Within r2SCAN meta-GGA, Pd2Au2Al (space group I4/mmm) is found to have a volume per atom of 15.6 Å³ per atom.
MoF4 (space group P1) was studied in r²SCAN+U+rVV10 shifted to the HSE06 gap, where its refractive index at 589 nm at 21° to the c axis equals 1.74, its refractive index at 589 nm in a direction 12° from the b axis equals 1.75 and its refractive index along the a axis at 589 nm equals 1.81.
Within r²SCAN+rVV10, C24H18Cu2I2N4O3 (space group C2) is found to have a number of 2p electrons per carbon atom in filled states of 2.6, an occupied C 2p band center relative to the valence band maximum of -5.84 eV, a number of 2p electrons per oxygen atom in filled states of 4.5, an occupied O 2p band center relative to the valence band maximum of -4.41 eV, a number of 5p electrons per iodine atom in filled states of 5.5 and an occupied I 5p band center relative to the valence band maximum of -3.06 eV.
Within r2SCAN meta-GGA, Ca5In2P6 (space group Pbam, orthorhombic) is found to have a B/G ratio of 1.54, a longitudinal wave speed c_L of 5.68 km/s, a shear wave velocity of 3.36 km/s, an average elastic wave velocity v_m of 3.72 km/s, a Debye temperature of 387 K and a minimum lattice thermal conductivity κ_min of 0.84 W/m-K.
Within r²SCAN+rVV10, Rb3SiPo3 (space group C2/m, monoclinic) is found to have a volume per atom of 42.5 Å³ per atom.
Within r2SCAN meta-GGA, BaSr4Pd2 (space group Ima2) is found to have an average net Bader charge per Ba atom of 0.81 e, an average net Bader charge per Sr atom of 0.87 e and an average net Bader charge per Pd atom of -2.15 e.
YZr4Ir5 (space group P4/mmm, tetragonal) was studied in r2SCAN meta-GGA, where its average volume of yttrium atoms by Bader partitioning equals 14.8 Å^3, its average volume of zirconium atoms by Bader partitioning equals 12.4 Å^3 and its average volume of iridium atoms by Bader partitioning equals 23.9 Å^3.
V2CoRhGe2 (space group Pm, monoclinic) was studied in r2SCAN meta-GGA, where its C46 equals 12.3 GPa.
Ag2ICl6 (space group C2/c, monoclinic) was studied in r²SCAN+rVV10, where its number of 4d electrons per silver atom in filled states equals 9.7, its barycentre of the filled part of the Ag 4d band referenced to the Fermi energy equals -2.94 eV, its number of 5p electrons per iodine atom in filled states equals 4.0, its number of 3p electrons per chlorine atom in filled states equals 5.4 and its barycentre of the filled part of the Cl 3p band referenced to the Fermi energy equals -2.67 eV.
Within r²SCAN shifted to the HSE06 gap + SOC, high-pressure uranium(VI) oxide is found to have a refractive index along the a axis at 589 nm of 2.35, a RI at 589 nm (along b) of 2.43 and a refractive index n_c at 589 nm of 2.31.
Sr2PtZn3Al4 (space group P-4m2, tetragonal) was studied in r2SCAN meta-GGA, where its reflectance dip wavelength equals 400 nm and its R_min at the reflectivity dip equals 48 %.
Within r2SCAN meta-GGA, Mg6In5Ge (space group P2/m) is found to have a number of 4p electrons per germanium atom in filled states of 3.4 and a barycentre of the filled part of the Ge 4p band referenced to the Fermi energy of -2.85 eV.